Calculated properties

Within HSE06, barium silver silicide (Ba₂AgSi) (R3m) (remark: doubtful: it includes the strain energy of another functional's geometry) is found to have a formation energy from the elements of -0.3 eV/atom.